Simulation summary

| Crystal | Case | Theory | Remark | log10 of the reactive sticking coefficient at 300 °C, neglecting site blocking by the layer |
|---|---|---|---|---|
| reaction Ir(Me-amd)(CO)2* → Ir(Me-amd)(CO)* + CO* on Ir(111) precovered with 5.6 NH per nm² | 1.61 nm² cell, Me-amd: N,N'-dimethylacetamidinate | harmonic transition-state theory on RPBE//rev-vdW-DF2 | the layer has a lower arrangement that the search missed; the saddle has no imaginary mode on a rigid slab; the layer rearranges into a higher form than its reference, and a lower one may exist; the search may have missed a lower arrangement of the layer; may be too fast, as any rise to the separated fragments isn't counted | -19.1 |
| reaction Ti(CH3)Cl3* → Ti(CH2)Cl3* + H* on Al-terminated γ-TiAl(110) precovered with 6.6 C2H5 per nm² | 1.37 nm² cell | harmonic transition-state theory on rev-vdW-DF2 | this method missed its lab check on clean surfaces' barriers; the surface itself rearranges; the layer rearranges into a higher form than its reference, and a lower one may exist; may include a further rebuilding of the surface; may be too fast, as any rise to the separated fragments isn't counted | -23.6 |
| elementary step AlH(CH₃)₂* → Al(CH₃)₂* + H* on IrAl(110) (Al/Ir termination, CH₃ precoverage 7.8 nm⁻²) | 1.02 nm² cell | harmonic transition-state theory on r2SCAN+rVV10//rev-vdW-DF2 | the same calculation in rev-vdW-DF2 missed its lab check on clean surfaces' barriers; the surface itself rearranges; the layer rearranges into a higher form than its reference, and a lower one may exist; any barrier to entering the layer is left out | -5.0 |
| the reaction CH3CH2I* → CH2CH2I* + H* on Mo(110) precovered with 1.1 PhMe per nm² | 1.75 nm² cell | harmonic transition-state theory on r2SCAN+rVV10//rev-vdW-DF2 | the same calculation in rev-vdW-DF2 missed its lab check on clean surfaces' barriers; the path may rise further; any barrier to entering the layer is left out; only an estimate, as no saddle converged; further bonds break past the saddle | 0.0 |